- ZrO2 (polar orthorhombic Pca2₁) doped with Ba on 6.25% of the cation sublattice and charge-balanced by vacancies on 3.12% of O sites, epitaxially strained to the (111) plane of the polar phase at 0% biaxial strain, in its own lowest-energy orientation, single Zr30Ba2O62 SQS: r²SCAN (remark: not checked against measurements) smallest pseudocubic lattice constant 5.070 angstrom, second-longest pseudocubic lattice parameter 5.159 angstrom, largest of the three pseudocubic cell lengths 5.332 angstrom
- GaAs (gallium arsenide), pair made of substitutional selenium on the arsenic site and substitutional oxygen on the arsenic site, charge +1, spin 1/2, about Cs symmetry, nucleus: Ga with 4 As at 2.44 to 2.46 Å, 4.09 Å from the atom with the most spin, mean of 2 alike: r2SCAN on HSE06 geometries (remark: this charge is never the stable one) local spin population from Voronoi analysis 0.025 electrons
- amorphous In-Ga-Zn-O (In:Ga:Zn = 5:1:6), In atom (bonded to 5 O at 2.06 to 2.65 Å), undefected host, quenched structure no. 5: r2SCAN with semicore states (remark: such values missed their lab check, which had only other elements; a learned potential made the glass) nuclear quadrupole interaction constant C_Q(¹¹⁵In) 320 MHz
- β-Si3N4(0001) with surface densities of 6.0 nm⁻² for NH2 and 6.0 nm⁻² for NH, band of the torsion of NH2 bonded to Hf (2 modes per cell) at the reacting site after the step N-H* + N-Hf(NH2)3* → (N)2Hf(NH2)2* + NH3 (earlier: HfCl4 binds at N-H and loses Cl as HCl, then NH3 replaces the grafted group's Cl with NH2, releasing HCl (three times)), lateral cell size 1.5 nm²: PBEsol (remark: not checked against measurements; the product may have lower forms; less sure, as it couples to atoms that were held) out-of-plane IR intensity per cell 0.8 km/mol